Calculated properties

When the aqueous conversion of [Mg(C2H6O7P2)(H2O)4] (octahedral, singlet, ligand bound by 2 phosphoryl O, protonated at alcohol O and phosphoryl O ×2) to [Mg(C2H6O7P2)(H2O)5] (octahedral, singlet, ligand bound by 1 phosphoryl O, protonated at alcohol O and phosphoryl O ×2) (balanced by liquid water; ligand, in any protonation state: 1-hydroxyethane-1,1-diphosphonate) is calculated with r²SCAN-D4/SMD//B3LYP-D4 with no outer waters (remark: not checked against measurements), the standard Gibbs energy change (ΔG°, 25 °C) is -1.2 kJ mol⁻¹.
When the aqueous conversion of [AsO2(C2H3O2)(OH)]⁻ (distorted tetrahedral, singlet, ligand bound by 1 carboxyl O) to [As(C2H3O2)(OH)5]⁻ (octahedral, singlet, ligand bound by 1 carboxyl O) (balanced by liquid water; ligand, in any protonation state: acetate) is calculated with PBE0-D3(BJ)/SMD//B3LYP-D4 with no outer waters (remark: not checked against measurements), the standard Gibbs energy change (ΔG°, 25 °C) is 23.1 kJ mol⁻¹.
When the aqueous conversion of [La(C2H4O7P2)(H2O)5]⁻ (distorted dodecahedral, singlet, ligand bound by 3 phosphoryl O, protonated at alcohol O) to [La(C2H4O7P2)(H2O)4]⁻ (pentagonal bipyramidal, singlet, ligand bound by 3 phosphoryl O, protonated at alcohol O) (balanced by liquid water; ligand, in any protonation state: 1-hydroxyethane-1,1-diphosphonate) is calculated with PBE0-D3(BJ)/SMD//B3LYP-D4 with no outer waters (remark: not checked against measurements), the standard Gibbs energy change (ΔG°, 25 °C) is -9.0 kJ mol⁻¹.
When the aqueous conversion of [TiF3(H2O)3] (octahedral, doublet) to [TiF3(H2O)2] (trigonal bipyramidal, doublet) (balanced by liquid water) is calculated with PBE0-D3(BJ)/SMD//B3LYP-D4 with no outer waters (remark: not checked against measurements), the standard Gibbs energy change (ΔG°, 25 °C) is 11.2 kJ mol⁻¹.
When the aqueous conversion of [In(C2H8N2)(OH)(H2O)3]²⁺ (octahedral, singlet, ligand bound by 2 amine N) to [In(C2H8N2)(OH)(H2O)2]²⁺ (trigonal bipyramidal, singlet, ligand bound by 2 amine N) (balanced by liquid water; ligand, in any protonation state: ethylenediamine) is calculated with ωB97M-V/SMD//B3LYP-D4 with no outer waters (remark: not checked against measurements), the standard Gibbs energy change (ΔG°, 25 °C) is 20.8 kJ mol⁻¹.
We ran ωB97M-V/SMD//B3LYP-D4 with no outer waters on the aqueous conversion of [Ni(C2H4N4)(OH)(H2O)4]⁺ (octahedral, triplet, ligand bound by 1 ring N, protonated at ring N) to [Ni(C2H3N4)(H2O)5]⁺ (octahedral, triplet, ligand bound by 1 ring N) (balanced by liquid water; ligand, in any protonation state: 3-amino-1,2,4-triazole) (remark: not checked against measurements) and found that its standard Gibbs energy change (ΔG°, 25 °C) is -2.5 kJ mol⁻¹.
We ran PBE0-D3(BJ)/SMD//B3LYP-D4 with no outer waters on the aqueous conversion of [Fe(NH3)6]³⁺ (octahedral, doublet) to [Fe(NH3)6]³⁺ (octahedral, sextet) (remark: not checked against measurements) and found that its standard Gibbs energy change (ΔG°, 25 °C) is -23.1 kJ mol⁻¹.
We ran LC-ωPBE-D3(BJ)/SMD//B3LYP-D4 with no outer waters on the aqueous conversion of [Zr(C3H2O4)(OH)2(H2O)3] (distorted pentagonal bipyramidal, singlet, ligand bound by 2 carboxyl O) to [Zr(C3H3O4)(OH)3(H2O)2] (octahedral, singlet, ligand bound by 1 carboxyl O, protonated at carboxyl O) (balanced by liquid water; ligand, in any protonation state: malonate) (remark: not checked against measurements) and found that its standard Gibbs energy change (ΔG°, 25 °C) is 8.0 kJ mol⁻¹.
We ran ωB97M-V/SMD//B3LYP-D4 with 12 explicit outer waters and a learned potential's vibrations on the aqueous conversion of [Si(C3H2O4)(C3H3O4)(OH)(H2O)2] (octahedral, singlet, ligand bound by 3 carboxyl O, protonated at carboxyl O) to [Si(C3H3O4)2(OH)2] (tetrahedral, singlet, ligand bound by 2 carboxyl O, protonated at carboxyl O ×2) (balanced by liquid water; ligand, in any protonation state: malonate) (remark: not checked against measurements; unsure by about 10 kJ/mol) and found that its standard Gibbs energy change (ΔG°, 25 °C) is 12.0 kJ mol⁻¹.
We ran ωB97M-V/SMD//B3LYP-D4 with no outer waters on the aqueous conversion of [Fe(NH2OH)2(H2O)4]³⁺ (octahedral, sextet, ligand bound by 2 O on N, protonated at amine N ×2) to [Fe(NH2OH)2(H2O)5]³⁺ (capped octahedral, sextet, ligand bound by 2 O on N, protonated at amine N ×2) (balanced by liquid water; ligand, in any protonation state: hydroxylamine) (remark: not checked against measurements) and found that its standard Gibbs energy change (ΔG°, 25 °C) is 36.0 kJ mol⁻¹.
We ran PBE0-D3(BJ)/SMD//B3LYP-D4 with no outer waters on the aqueous conversion of [Cu(CN)2(H2O)2]⁻ (roughly seesaw, singlet, ligand bound by 2 C) to [Cu(CN)2(H2O)]⁻ (T-shaped, singlet, ligand bound by 2 C) (balanced by liquid water; ligand, in any protonation state: cyanide) (remark: not checked against measurements) and found that its standard Gibbs energy change (ΔG°, 25 °C) is -13.6 kJ mol⁻¹.
We ran ωB97M-V/SMD//B3LYP-D4 with no outer waters on the aqueous conversion of [Ga(C2H5O7P2)(OH)(H2O)2]⁻ (trigonal bipyramidal, singlet, ligand bound by 2 phosphoryl O, protonated at alcohol O and phosphoryl O) to [Ga(C2H6O7P2)(OH)2(H2O)]⁻ (trigonal bipyramidal, singlet, ligand bound by 2 phosphoryl O, protonated at alcohol O and phosphoryl O ×2) (balanced by liquid water; ligand, in any protonation state: 1-hydroxyethane-1,1-diphosphonate) (remark: not checked against measurements) and found that its standard Gibbs energy change (ΔG°, 25 °C) is 4.8 kJ mol⁻¹.